DFT results

[DFT (PBEsol)] AgAu2InSb2 [P-4m2], neutral In vacancy, 24-atom cell, from the pure elements: E_f = 0.2 eV
[rVV10] In4Se3S [Pmm2], neutral S-on-Se antisite (site 3 of 3), 32-atom cell, from the pure elements: E_f = -0.3 eV